{"compound": "interstitial H in amorphous In-W-Zn-O with an In:W:Zn atomic ratio of 3:1:2", "system": "18 sampled electron trap sites, E_F at the CBM", "method": "DD-PBE0", "remark": "a learned potential made the glass; not checked against measurements; single trapped electrons weren't searched, and may be lower in hybrids", "share of sites whose stable charge is -1 [%]": 89, "share of sites whose stable charge is +1 [%]": 11}